Simulation summary

Rh3CoO6 (P2_1, #4), (001) slab, spin-unpolarized by DFT (r2SCAN) -> surface energy σ 1.45 J m-2
Pt4PdSi (I4/mcm, #140), (001) slab, another termination by DFT (r2SCAN) -> surface energy σ 1.58 J m-2
defect chalcopyrite HgGa2S4 (I-4), (101) surface by r2SCAN+rVV10 -> surface energy σ 0.59 J m-2
Th10AcLa (P3m1, #156), (0001) slab by r2SCAN+rVV10 -> surface energy σ 0.77 J m-2
La3Mg4Ge4 (Immm), (121) surface by DFT (r2SCAN) -> surface energy σ 0.75 J m-2
Y5H7Se4 (R3m), (0001) surface by r2SCAN+rVV10 -> surface energy σ 0.59 J m-2
Pb5Sr2O12 (C2/m, #12), (100) slab by r2SCAN+rVV10 -> surface energy σ 0.47 J m-2
Cr3Si-type trimolybdenum silicide, (111) slab by DFT (r2SCAN) -> surface energy σ 3.12 J m-2
PtSbS (P2_13, #198), (100) slab by r2SCAN+rVV10 -> surface energy σ 0.58 J m-2
PtNiSi (Pnma, #62), (210) slab, spin-unpolarized by DFT (r2SCAN) -> surface energy σ 1.49 J m-2
FeSi53 (F-43m), (111) surface, another cut by DFT (r2SCAN) -> surface energy σ 1.45 J m-2
PtBaLi (Pnma, #62), (100) slab by DFT (r2SCAN) -> surface energy σ 0.69 J m-2
Bi4ThNa (Cmcm, #63), (010) slab by r2SCAN+rVV10 -> surface energy σ 0.41 J m-2
Ti2PbBaO6 (Amm2, #38), (010) slab by r2SCAN+rVV10 -> surface energy σ 1.33 J m-2
Ba2Pa6OsIr (Fm-3m), (111) surface by DFT (r2SCAN) -> surface energy σ 0.53 J m-2
LuAc2Mg (Fm-3m), (100) surface by DFT (r2SCAN) -> surface energy σ 0.86 J m-2
Hg2Rh (P4/mmm, #123), (101) slab by DFT-PBE -> surface energy σ 0.87 J m-2
RbRu2P2 (I4/mmm), (001) surface by DFT-PBE -> surface energy σ 0.32 J m-2
Ti3As2S6 (R-3m, #166), (0001) slab by r2SCAN+rVV10 -> surface energy σ 0.15 J m-2
InCd2LiTe4 (I-42m, #121), (001) slab by r2SCAN+rVV10 -> surface energy σ 0.46 J m-2
BaAgBi (P63/mmc), (10-11) surface, another cut by DFT-PBE -> surface energy σ 0.61 J m-2
Au2ScCa (Fm-3m, #225), (331) slab by r2SCAN+rVV10 -> surface energy σ 1.10 J m-2
AgPtPd (Imm2, #44), (015) slab by DFT (r2SCAN) -> surface energy σ 1.37 J m-2
HfTeS (Pnma, #62), (001) slab by DFT (r2SCAN) -> surface energy σ 0.04 J m-2
BePt (Pm-3m, #221), (310) slab by DFT-PBE -> surface energy σ 1.77 J m-2
BiTlCl6 (C2, #5), (001) slab by vdW-DF3-opt2 -> surface energy σ 0.09 J m-2
BaAl2Ge2 (I4/mmm), (001) surface, another cut by DFT (r2SCAN) -> surface energy σ 1.05 J m-2
Ta2CsSe4 (P-6m2, #187), (0001) slab, another termination by DFT-PBE -> surface energy σ 0.43 J m-2
PbI2 (lead(II) iodide) (Pmmn, #59), (013) slab by rev-vdW-DF2 -> surface energy σ 0.15 J m-2
KSiHS (C2/m, #12), (100) slab by r2SCAN+rVV10 -> surface energy σ 0.24 J m-2
RhH3F6 (R-3, #148), (10-11) slab by r2SCAN+rVV10 -> surface energy σ 0.41 J m-2
LiPt2Ga (Fm-3m), (331) surface by DFT-PBE -> surface energy σ 1.12 J m-2